Calculations on CaMg7Se8 (F-43m) with PET-OMAD-S (machine-learned potential) yield an energy relative to the composition-weighted average of MgSe and CaSe in their F-43m forms of 15.99 meV atom⁻¹, a Poisson's ratio (Hill) of 0.412, a longitudinal wave speed cL in a polycrystal of 4.169 km/s, a speed of sound (shear waves, polycrystal) of 1.614 km/s and a θD^el of 181.3 K.